Relaxed structures from a DFT study of interstitial Zn at the perfect screw dislocation in GaAs (F-43m)

They can include metastable forms and reference structures, such as a clean host or a free molecule. Learned potentials proposed many of the starting structures, and made any amorphous part.

The defect in the dipole's cell (As288Ga288Zn, charge -2), relaxed in r2SCAN:
577
Lattice="21.2493 -19.6576 2.0034 20.655 19.6576 -2.0062 0 0 16.0337" pbc="T T T"
Ga 30.108 10.234 -0.956
As 13.845 9.346 -0.762
Ga 13.843 6.894 -0.688
As 27.773 9.479 -0.743
As 25.468 6.179 -0.559
Ga 16.162 10.174 -0.602
Ga 23.131 10.256 -0.564
As 16.162 12.626 -0.564
Ga 25.432 13.562 -0.585
As 18.516 6.116 -0.509
Ga 20.828 6.957 -0.489
As 20.818 9.413 -0.529
As 23.121 12.714 -0.501
Ga 18.468 13.471 -0.47
Ga 18.544 3.664 -0.367
As 18.447 15.923 -0.318
Ga 20.741 16.782 -0.286
Ga 33.876 0.317 0.034
Ga 40.729 0.394 0.033
As 20.656 19.231 -0.012
Ga 5.79 0.485 0.119
Ga 29.837 0.663 0.334
Ga 14.121 -2.957 0.379
Ga 28.013 -2.829 0.413
As 5.688 2.925 0.388
Ga 35.982 3.603 0.473
Ga 8.002 3.701 0.617
As 11.853 -3.883 0.695
As 33.679 2.746 0.667
As 8.011 6.166 0.725
As 30.419 -6.95 0.802
Ga 11.812 -6.299 0.78
Ga 31.291 6.946 0.926
As 10.34 9.405 0.965
As 31.293 9.409 0.998
As 9.461 -6.966 1.13
Ga 32.758 -6.219 1.149
Ga 10.332 6.947 1.051
As 32.759 -3.777 1.164
As 28.934 6.281 1.233
Ga 12.675 10.174 1.204
As 12.727 2.783 1.323
Ga 28.958 3.861 1.328
Ga 26.616 10.288 1.302
As 15.022 6.084 1.361
As 17.332 9.37 1.42
As 24.3 9.451 1.426
As 26.617 12.749 1.372
Ga 14.992 13.441 1.431
Ga 7.043 -2.766 1.534
Ga 15.033 3.629 1.511
As 21.995 6.15 1.524
Ga 17.338 6.916 1.47
Ga 24.308 6.993 1.452
Ga 19.644 10.211 1.475
As 19.634 12.665 1.527
Ga 21.94 13.511 1.527
As 4.743 -3.637 1.592
Ga 35.053 -2.944 1.585
Zn 31.803 -0.694 1.612
As 26.672 2.897 1.578
As 10.71 -0.568 1.659
As 19.712 2.845 1.674
Ga 22.018 3.693 1.662
As 21.907 15.964 1.687
Ga 12.943 0.369 1.912
Ga 26.579 0.417 1.86
As 17.494 -0.459 2.014
As 35.013 -0.504 2.039
As 24.308 -0.404 1.964
Ga 2.276 0.437 2.015
Ga 19.786 0.397 1.958
As 6.959 -0.331 2.101
Ga 37.295 0.354 2.06
As 20.004 -16.813 2.311
Ga 22.303 -15.957 2.318
As 22.198 -3.697 2.271
Ga 17.569 -2.91 2.265
Ga 24.505 -2.842 2.302
As 22.282 -13.502 2.45
As 19.923 -6.993 2.436
Ga 22.235 -6.148 2.433
As 15.268 -3.757 2.4
As 37.175 2.8 2.424
Ga 4.531 3.733 2.41
Ga 17.624 -12.75 2.506
Ga 24.593 -12.663 2.515
As 24.593 -10.206 2.539
Ga 19.933 -9.449 2.492
Ga 15.279 -6.211 2.541
As 29.255 -3.641 2.546
As 15.312 -13.586 2.614
As 17.621 -10.29 2.55
As 26.91 -6.909 2.581
Ga 10.612 -2.913 2.615
Ga 26.907 -9.36 2.663
Ga 29.243 -6.1 2.742
As 9.175 3.014 2.718
Ga 12.966 -9.483 2.772
As 12.97 -7.031 2.78
Ga 32.491 3.639 2.801
Ga 29.872 0.714 2.874
As 32.477 6.107 2.868
Ga 9.076 0.61 3.068
As 11.525 6.108 3.125
Ga 30.115 10.244 3.055
As 33.93 -7.039 3.193
Ga 8.291 -6.098 3.199
Ga 31.597 -2.977 3.167
Ga 11.524 3.643 3.222
As 13.846 9.36 3.25
As 30.131 3.075 3.305
Ga 13.849 6.907 3.324
Ga 27.778 7.026 3.291
As 27.78 9.48 3.281
As 8.316 -3.626 3.369
As 25.469 6.181 3.45
Ga 16.162 10.182 3.408
Ga 23.126 10.25 3.446
As 16.158 12.633 3.447
Ga 25.428 13.553 3.416
As 18.508 6.106 3.499
Ga 20.821 6.951 3.518
As 20.813 9.407 3.479
As 23.118 12.706 3.505
Ga 18.466 13.476 3.541
As 36.232 -3.769 3.581
As 16.218 2.806 3.577
Ga 18.532 3.65 3.643
Ga 25.498 3.719 3.567
Ga 38.527 -2.916 3.708
Ga 3.546 -2.831 3.656
As 23.186 2.883 3.683
As 18.44 15.928 3.695
Ga 20.734 16.785 3.727
As 27.849 -0.336 3.863
As 31.566 -0.648 4.046
As 38.481 -0.47 4.014
As 3.387 -0.393 4
As 20.945 -0.43 3.984
Ga 16.259 0.367 3.958
Ga 23.222 0.432 3.956
Ga 40.758 0.394 4.04
As 20.656 19.233 4.021
As 13.931 -0.485 4.064
Ga 33.828 0.301 4.139
Ga 5.652 0.442 4.08
Ga 21.035 -2.88 4.246
As 23.478 -16.771 4.298
As 18.735 -3.734 4.283
Ga 18.821 -16.006 4.353
Ga 18.761 -6.187 4.435
As 25.712 -3.632 4.362
Ga 14.078 -2.93 4.386
Ga 28.036 -2.769 4.425
As 5.709 2.91 4.397
As 18.801 -13.547 4.49
As 25.763 -13.471 4.526
Ga 21.111 -12.701 4.464
As 21.107 -10.243 4.498
Ga 23.422 -9.398 4.527
As 16.453 -7.027 4.53
As 23.417 -6.941 4.461
Ga 25.735 -6.089 4.544
Ga 35.961 3.597 4.496
Ga 16.456 -9.483 4.572
Ga 14.145 -12.768 4.666
Ga 28.077 -12.646 4.691
As 14.146 -10.314 4.727
As 28.082 -10.195 4.691
As 11.745 -3.664 4.681
As 33.657 2.744 4.7
Ga 7.996 3.838 4.676
As 7.989 6.258 4.748
As 30.419 -6.952 4.818
Ga 11.76 -6.15 4.78
Ga 30.41 -9.405 4.914
Ga 31.284 6.931 4.943
As 10.343 9.417 4.972
As 31.289 9.398 5.004
As 9.453 -6.947 5.146
Ga 10.336 6.963 5.055
Ga 32.764 -6.231 5.169
As 32.777 -3.808 5.213
Ga 12.675 10.185 5.22
As 28.949 6.19 5.256
Ga 26.604 10.296 5.31
As 12.72 2.733 5.362
Ga 28.957 3.73 5.401
As 15.016 6.068 5.371
As 17.331 9.366 5.427
As 24.296 9.445 5.434
As 26.601 12.747 5.384
Ga 14.989 13.447 5.445
Ga 7.061 -2.807 5.508
Ga 15.03 3.605 5.53
As 21.99 6.15 5.532
Ga 17.333 6.91 5.479
Ga 24.304 6.985 5.463
Ga 19.644 10.21 5.483
As 19.638 12.666 5.534
Ga 21.947 13.515 5.534
As 4.748 -3.652 5.592
Ga 35.064 -2.94 5.59
As 26.643 2.919 5.591
Ga 9.038 0.56 5.674
As 19.712 2.844 5.679
Ga 22.02 3.695 5.667
As 21.918 15.971 5.691
Ga 19.772 0.394 5.935
Ga 26.715 0.469 5.858
As 17.491 -0.468 5.961
As 6.832 -0.386 6.031
As 24.409 -0.383 5.972
As 35.046 -0.52 6.064
Ga 12.846 0.328 6.127
Ga 37.302 0.34 6.053
Ga 2.285 0.438 6.065
As 20.006 -16.814 6.32
Ga 22.304 -15.962 6.323
As 22.207 -3.688 6.283
Ga 17.56 -2.915 6.26
Ga 24.514 -2.828 6.31
As 19.926 -6.989 6.45
Ga 22.238 -6.143 6.443
As 15.261 -3.766 6.381
As 37.176 2.788 6.43
Ga 4.528 3.732 6.392
As 22.288 -13.505 6.457
Ga 17.618 -12.751 6.519
Ga 24.598 -12.659 6.524
As 24.595 -10.204 6.546
Ga 19.933 -9.447 6.504
Ga 15.277 -6.22 6.536
As 29.263 -3.611 6.549
As 15.306 -13.591 6.635
As 17.62 -10.289 6.564
As 26.917 -6.912 6.586
Ga 12.96 -9.487 6.748
Ga 26.915 -9.37 6.665
As 12.96 -7.031 6.728
Ga 29.243 -6.069 6.746
As 9.17 2.874 6.65
Ga 10.61 -3.015 6.828
Ga 32.414 3.593 6.845
As 32.456 6.078 6.883
Ga 31.597 -2.829 7.123
As 10.693 -0.589 7.082
As 31.685 -0.421 7.066
As 11.51 6.106 7.127
Ga 30.108 10.233 7.061
As 33.927 -7.031 7.218
Ga 8.27 -6.107 7.218
Ga 11.48 3.645 7.196
Ga 13.842 6.896 7.329
Ga 27.772 7.032 7.27
As 13.844 9.349 7.254
As 27.773 9.479 7.276
As 8.273 -3.649 7.408
As 30.096 2.858 7.353
Ga 16.161 10.176 7.415
Ga 25.432 13.562 7.432
As 18.516 6.116 7.507
As 25.468 6.178 7.459
Ga 20.828 6.957 7.528
As 20.818 9.413 7.488
Ga 23.131 10.256 7.453
As 16.161 12.628 7.453
As 23.121 12.714 7.516
Ga 18.466 13.472 7.547
As 36.226 -3.766 7.599
As 16.243 2.809 7.592
Ga 25.494 3.717 7.607
Ga 38.517 -2.915 7.724
Ga 3.562 -2.824 7.658
As 23.18 2.883 7.692
Ga 18.544 3.664 7.65
As 18.445 15.924 7.699
Ga 20.739 16.782 7.731
As 27.765 -0.403 7.928
Ga 23.216 0.429 7.932
As 38.445 -0.469 8.036
As 3.49 -0.381 8.019
As 20.919 -0.426 7.979
Ga 16.424 0.374 7.961
As 20.654 19.231 8.005
As 14.182 -0.508 8.05
Ga 33.724 0.267 8.122
Ga 40.72 0.392 8.054
Ga 5.79 0.486 8.136
As 23.474 -16.768 8.311
As 18.722 -3.727 8.289
Ga 21.026 -2.874 8.251
Ga 18.816 -16.008 8.361
Ga 18.751 -6.182 8.443
As 25.685 -3.664 8.369
Ga 14.122 -2.958 8.396
Ga 27.998 -2.816 8.435
Ga 29.961 0.536 8.402
As 5.688 2.926 8.405
As 18.802 -13.551 8.496
As 25.765 -13.47 8.537
Ga 21.11 -12.705 8.469
As 21.106 -10.25 8.505
Ga 23.418 -9.406 8.535
As 16.439 -7.022 8.54
As 23.409 -6.954 8.47
Ga 25.723 -6.111 8.548
Ga 35.957 3.597 8.494
Ga 16.443 -9.481 8.582
Ga 8.003 3.703 8.634
Ga 14.12 -12.765 8.678
Ga 28.072 -12.624 8.734
As 14.123 -10.295 8.735
As 28.08 -10.178 8.715
As 11.853 -3.883 8.712
As 33.663 2.736 8.707
As 8.011 6.168 8.742
As 30.416 -6.94 8.82
Ga 11.812 -6.299 8.797
Ga 30.413 -9.396 8.924
Ga 31.287 6.946 8.944
As 10.34 9.409 8.979
As 31.292 9.41 9.015
As 9.461 -6.967 9.146
Ga 10.332 6.951 9.067
Ga 32.742 -6.168 9.169
As 32.744 -3.725 9.177
As 28.936 6.261 9.249
Ga 12.672 10.185 9.216
As 12.727 2.783 9.339
Ga 28.97 3.832 9.332
Ga 26.616 10.289 9.32
As 15.023 6.083 9.376
As 17.332 9.371 9.436
As 24.3 9.452 9.443
As 26.617 12.75 9.39
Ga 14.989 13.447 9.446
Ga 15.033 3.628 9.527
As 21.995 6.15 9.541
Ga 17.338 6.917 9.486
Ga 24.308 6.993 9.469
Ga 19.644 10.211 9.491
As 19.634 12.665 9.543
Ga 21.94 13.511 9.544
As 4.743 -3.636 9.609
Ga 35.038 -2.933 9.602
Ga 7.043 -2.766 9.551
As 26.674 2.896 9.594
As 10.71 -0.568 9.676
As 19.711 2.845 9.691
Ga 22.017 3.693 9.679
As 21.906 15.964 9.703
Ga 12.943 0.369 9.928
Ga 26.61 0.416 9.89
As 17.493 -0.459 10.031
As 24.329 -0.4 9.982
Ga 2.274 0.438 10.032
Ga 19.786 0.396 9.974
As 34.966 -0.507 10.06
As 6.96 -0.331 10.118
Ga 37.247 0.352 10.072
As 20.001 -16.814 10.33
Ga 22.301 -15.957 10.335
As 22.198 -3.696 10.288
Ga 17.57 -2.91 10.283
Ga 24.503 -2.838 10.318
Ga 22.234 -6.147 10.45
As 15.268 -3.757 10.417
As 37.166 2.8 10.44
Ga 4.531 3.733 10.426
As 22.281 -13.503 10.467
Ga 17.619 -12.751 10.523
Ga 24.592 -12.662 10.532
Ga 19.932 -9.449 10.509
As 19.923 -6.993 10.453
As 29.261 -3.622 10.541
As 15.309 -13.589 10.633
As 17.62 -10.291 10.567
As 24.593 -10.206 10.555
As 26.911 -6.906 10.597
Ga 15.279 -6.211 10.557
Ga 10.612 -2.913 10.632
Ga 26.907 -9.355 10.68
As 9.175 3.014 10.735
Ga 12.965 -9.483 10.789
As 12.97 -7.031 10.797
Ga 29.24 -6.074 10.755
Ga 30.033 0.638 10.836
Ga 32.474 3.649 10.813
As 32.475 6.114 10.886
Ga 31.591 -2.815 11.116
Ga 9.076 0.61 11.085
As 11.526 6.108 11.14
Ga 30.114 10.245 11.071
As 33.926 -7.027 11.201
Ga 8.291 -6.098 11.215
Ga 11.524 3.643 11.238
As 30.131 3.029 11.302
Ga 13.849 6.907 11.338
Ga 27.782 7.021 11.3
As 13.846 9.36 11.259
As 27.781 9.476 11.296
As 8.317 -3.627 11.386
Ga 16.162 10.182 11.423
Ga 25.428 13.553 11.433
As 18.508 6.106 11.515
As 25.471 6.182 11.466
Ga 20.821 6.951 11.535
As 20.813 9.407 11.495
Ga 23.126 10.25 11.462
As 16.159 12.634 11.46
As 23.118 12.706 11.522
As 36.229 -3.764 11.595
As 16.218 2.806 11.594
Ga 25.499 3.721 11.576
Ga 18.466 13.476 11.556
Ga 38.521 -2.914 11.723
Ga 3.546 -2.832 11.672
As 23.187 2.884 11.699
Ga 18.532 3.651 11.66
As 18.44 15.929 11.708
Ga 20.734 16.785 11.743
As 27.909 -0.306 11.875
As 38.467 -0.465 12.017
As 3.388 -0.393 12.015
As 20.945 -0.43 11.999
Ga 16.258 0.368 11.974
Ga 23.223 0.431 11.964
As 20.655 19.233 12.031
As 13.931 -0.485 12.08
Ga 33.73 0.266 12.116
Ga 5.653 0.442 12.096
Ga 40.748 0.393 12.052
As 31.512 -0.664 12.176
As 23.478 -16.771 12.314
As 18.735 -3.733 12.301
Ga 21.036 -2.879 12.263
Ga 18.813 -16.008 12.369
As 25.715 -3.63 12.375
Ga 14.078 -2.93 12.403
Ga 28.03 -2.736 12.402
As 5.709 2.91 12.413
As 18.799 -13.549 12.506
As 25.763 -13.471 12.542
Ga 21.108 -12.701 12.481
As 21.106 -10.244 12.515
Ga 23.421 -9.398 12.543
As 16.453 -7.026 12.547
As 23.417 -6.941 12.478
Ga 18.761 -6.186 12.452
Ga 35.951 3.594 12.507
Ga 16.456 -9.481 12.589
Ga 25.735 -6.086 12.557
Ga 14.142 -12.766 12.682
Ga 28.077 -12.644 12.707
As 14.147 -10.312 12.744
As 28.083 -10.192 12.706
As 11.745 -3.664 12.698
As 33.652 2.729 12.699
Ga 7.996 3.837 12.692
As 30.424 -6.945 12.827
Ga 11.76 -6.15 12.797
As 7.989 6.258 12.764
Ga 30.411 -9.398 12.928
Ga 31.284 6.935 12.953
As 10.344 9.416 12.986
As 31.288 9.401 13.022
Ga 10.336 6.962 13.071
As 9.453 -6.946 13.163
Ga 32.77 -6.216 13.182
As 32.781 -3.795 13.166
Ga 12.678 10.175 13.232
As 28.952 6.186 13.268
Ga 26.605 10.295 13.324
As 12.719 2.733 13.378
Ga 28.957 3.722 13.37
As 15.016 6.068 13.387
As 17.331 9.366 13.443
As 26.601 12.747 13.4
Ga 7.061 -2.807 13.525
Ga 15.029 3.605 13.546
As 21.99 6.151 13.548
Ga 17.333 6.909 13.495
Ga 24.304 6.986 13.477
As 24.296 9.445 13.451
Ga 19.644 10.21 13.499
As 19.638 12.666 13.55
Ga 14.993 13.442 13.461
As 4.748 -3.652 13.609
Ga 35.053 -2.955 13.611
As 26.643 2.92 13.601
Ga 21.947 13.515 13.551
Ga 9.039 0.559 13.691
As 19.712 2.845 13.696
Ga 22.02 3.695 13.681
As 21.918 15.971 13.708
Ga 26.709 0.467 13.828
Ga 19.771 0.394 13.949
As 17.49 -0.467 13.977
As 35.057 -0.509 14.017
As 6.832 -0.386 14.047
As 24.405 -0.383 13.984
Ga 12.846 0.328 14.144
Ga 2.285 0.439 14.079
Ga 37.315 0.351 14.065
As 20.005 -16.814 14.334
Ga 22.304 -15.962 14.339
As 22.21 -3.687 14.301
Ga 17.56 -2.915 14.277
Ga 24.517 -2.827 14.321
As 15.261 -3.765 14.398
As 37.182 2.796 14.44
Ga 4.528 3.731 14.408
As 22.288 -13.505 14.473
Ga 17.616 -12.751 14.535
Ga 24.598 -12.659 14.541
Ga 19.933 -9.446 14.52
As 19.927 -6.989 14.467
Ga 22.239 -6.142 14.459
As 29.25 -3.622 14.548
As 15.305 -13.592 14.649
As 17.62 -10.289 14.581
As 24.595 -10.205 14.562
As 26.916 -6.915 14.6
Ga 15.277 -6.219 14.553
Ga 26.915 -9.372 14.681
As 12.96 -7.03 14.745
As 9.17 2.873 14.667
Ga 12.96 -9.486 14.764
Ga 29.243 -6.081 14.758
Ga 10.61 -3.015 14.845
Ga 32.446 3.599 14.822
As 32.458 6.082 14.895
Ga 31.598 -2.941 15.103
As 10.693 -0.589 15.099
As 11.51 6.105 15.143
As 33.936 -7.044 15.221
Ga 8.27 -6.107 15.235
As 31.689 -0.489 15.218
Ga 11.48 3.644 15.213
Ga 27.771 7.033 15.277
As 8.273 -3.649 15.425
As 30.103 2.924 15.364
As 36.23 -3.767 15.613
As 16.243 2.81 15.609
Ga 25.495 3.719 15.616
Ga 38.522 -2.917 15.739
Ga 3.562 -2.824 15.675
As 23.18 2.884 15.708
As 27.726 -0.418 15.926
Ga 23.209 0.431 15.941
As 38.455 -0.469 16.045
As 3.49 -0.381 16.034
As 20.915 -0.426 15.994
Ga 16.424 0.374 15.977
As 14.182 -0.508 16.067
As 23.474 -16.768 16.327
As 18.723 -3.726 16.306
Ga 21.027 -2.874 16.267
Ga 18.823 -16.005 16.375
As 25.693 -3.662 16.388
As 18.804 -13.548 16.511
Ga 21.112 -12.704 16.485
As 21.107 -10.248 16.522
As 23.411 -6.953 16.487
Ga 18.752 -6.182 16.46
As 25.765 -13.471 16.554
Ga 16.444 -9.481 16.598
Ga 23.42 -9.405 16.552
As 16.44 -7.021 16.557
Ga 25.727 -6.112 16.564
Ga 14.124 -12.763 16.691
As 28.079 -10.181 16.732
Ga 28.072 -12.627 16.75
As 14.124 -10.294 16.751
Ga 30.413 -9.405 16.94
